Calculated properties

With r2SCAN+rVV10, we obtain for single-layer GeS with the SnS-type structure (at +4% strain along the zigzag axis with the other axis held, uniform polarization reversal at fixed lattice, at the transition state) (remark: not checked against measurements) a shortest germanium–sulfur distance for 5-coordinate germanium of 2.32 angstrom and a largest Ge–S interatomic distance for Ge with 5 neighbours of 3.44 angstrom.